aluminium tantalate (AlTaO4) (space group No. 109) / HSE06 / calculated minimum vertical gap between the valence and conduction bands 4.31 eV
Li2Er8H8S9 (space group R-3m) / HSE06 (remark: 4f levels left out) / calculated minimum vertical gap between the valence and conduction bands 2.50 eV
BiCdSe2Br (space group No. 62) / HSE06+D3 / calculated minimum vertical gap between the valence and conduction bands 2.29 eV / crystallographic density Dx 7.15 g/cm^3 / E_compound − E_competing phases -12 meV atom⁻¹
Cs2PdBr4 (space group I4/mmm) / HSE06 / calculated minimum vertical gap between the valence and conduction bands 2.86 eV